PBEsol+DMFT at 600 K, paramagnetic gives CoNa2S2 (space group Ibam) (double counting: following, kelvin: 600) a paramagnetic DFT+DMFT gap of 2.1 eV, a largest persistent on-site moment along one axis in the paramagnetic DMFT solution of 2.7 μ_B and a largest instantaneous local magnetic moment along one axis from DMFT of 2.79 μ_B.

HSE06 predicts that CoPS (space group Pmn21) has a calculated minimum direct band gap of 1.89 eV.

r2SCAN gives Al3Pd2NiZr3 (space group P-62m) a shear modulus G of 68 GPa and a tensile modulus of 177 GPa.

r2SCAN+rVV10 gives Rb8O3 (space group Pm-3m) a volume of 30.9 A^3/atom.

r2SCAN gives Al3PtNi2 (space group P4/mmm) a net magnetization of 0.00 μB per atom.

r2SCAN+rVV10 gives K2La2Ti3O10 (space group I4/mmm) a mass per unit volume of 4.95 g/cm3, an E_compound − E_competing phases of -3 meV/atom and a cohesive energy of 6.53 eV/atom.

r2SCAN gives Cr2ZnTeSe3 (space group R-3m) a volume of 22.2 A^3/atom.

r2SCAN gives ZnTi2N (space group Cmcm) a mass per unit volume of 5.78 g/cm3, an E_compound − E_competing phases of -12 meV/atom, a cohesive energy of 5.08 eV/atom and a D(EF) of 0.52 per eV per atom.

r2SCAN+U predicts that CrCaSiO5 (space group C2/c) (remark: the magnetic order is undecided) has a net magnetization of 0.25 μB per atom.

r2SCAN gives NiTa2H (space group I4/mcm) a bulk modulus of 237 GPa.

r2SCAN+rVV10 gives CrLaLi3N3 (space group R-3) a mass per unit volume of 4.75 g/cm3, an E_compound − E_competing phases of 32 meV/atom and a cohesive energy of 4.33 eV/atom.

r2SCAN+rVV10 gives Sn2BiS2Br3 (space group Cmc21) a volume of 28.6 A^3/atom.